First-principles data

crystal  space group  system  theory  average S 2p3/2 binding energy in the initial-state approximation [eV]  site-to-site spread (max − min) of S 2p3/2 binding energies in the initial-state approximation [eV]
Li₄Zr₃S₈  R-3m, No. 166  element: S  r2SCAN, initial state alone  159.99  1.08